With SOGGA, we obtain for a (101)-oriented Cu$_{4}$PdY$_{5}$ surface [P4/mmm] (10.1 Å slab) a calculated band gap of 0.00 eV.
Calculations on FeHZr [Pmma] with HSE06 yield a calculated band gap of 0.00 eV.
Calculations on Cu$_{3}$GaMg$_{2}$ [P6$_{3}$/mmc] with HSE06 yield a calculated band gap of 0.00 eV.
Calculations on a (001) thin film of BMoTa (~8 Å thick, indexed on the ordered crystal's axes, outermost Mo replaced by Ni) with HSE06 yield a calculated band gap of 0.00 eV.